Calculated properties

1. ZnInGaO4 in R3m, Er on In's site, ordered model, neutral: DFT-r2SCAN Er displacement from the ideal lattice site 0.15 Å